When GeSn7 [P-43m] is calculated with CHGNet 0.3.0 (machine-learned potential), the mixing energy relative to Sn and Ge in the Fd-3m structure is 12.65 meV atom⁻¹.

We ran CHGNet 0.3.0 (machine-learned potential) on Ge5Sn3 [P-43m] and found that its mixing energy relative to Sn and Ge in the Fd-3m structure is 10.34 meV atom⁻¹.